MACE-MPA-0 (machine-learned potential) gives GaIn5As6 (Pmm2) a volume of 28.7 Å^3/atom.

MACE-MPA-0 (machine-learned potential) gives CsKSnCl₆ (F-43m) a volume of 32.3 Å^3/atom.